Calculated properties

| Crystal | System | Method | Remark | Result |
|---|---|---|---|---|
| amorphous O66.67Ti33.33 | interstitial Cl, site-averaged | HSE06 | this method failed its lab check; a learned potential made the glass | (+1/0) charge transition level above the VBM 2.60 eV; (+1/0) charge transition level below the CBM 1.64 eV; (0/-1) charge transition level above the VBM 1.35 eV; (0/-1) charge transition level below the CBM 2.89 eV; (+1/-1) charge transition level above the VBM 1.98 eV; (+1/-1) charge transition level below the CBM 2.26 eV |
| In0.1429Ga0.1429Zn0.1429O0.5714 glass | point defect C_i, average over sites | HSE06 | this method failed its lab check; a learned potential made the glass; only 3 of 6 sites gave a value; often metastable | (-1/-2) charge transition level above the VBM 3.43 eV; (-1/-2) charge transition level below the CBM -0.73 eV; (-2/-3) charge transition level above the VBM 3.83 eV; (-2/-3) charge transition level below the CBM -1.07 eV |
| amorphous HfO2 | C on O's site, mean over sites | HSE06 | this method failed its lab check; a learned potential made the glass; often metastable | (+1/-1) charge transition level above the VBM 3.26 eV; (+1/-1) charge transition level below the CBM 2.36 eV |
| amorphous Ta2O5 | Nb on Ta's site, mean over sites | r2SCAN | the same calculation in HSE06 failed its lab check; a learned potential made the glass | (+1/0) charge transition level above the VBM 0.07 eV; (0/-1) charge transition level above the VBM 3.44 eV; (-1/-2) charge transition level above the VBM 3.89 eV |
| amorphous Si2N2O | S on N's site, mean over sites | HSE06 | this method failed its lab check in oxides; a learned potential made the glass; the carrier often lies away from the defect; often metastable | (+2/+1) charge transition level above the VBM -0.05 eV; (+2/+1) charge transition level below the CBM 4.74 eV |
| amorphous Si3N4 | interstitial Cu, mean over sites | HSE06 | this method failed its lab check in oxides; a learned potential made the glass | (+1/0) charge transition level above the VBM 2.76 eV; (+1/0) charge transition level below the CBM 1.45 eV; (0/-1) charge transition level above the VBM 2.44 eV; (0/-1) charge transition level below the CBM 1.77 eV; (+1/-1) charge transition level above the VBM 2.60 eV; (+1/-1) charge transition level below the CBM 1.61 eV |
| amorphous ZrO2 | Al on Zr's site, mean over sites | r2SCAN | the same calculation in HSE06 failed its lab check; a learned potential made the glass | (0/-1) charge transition level above the VBM 0.37 eV |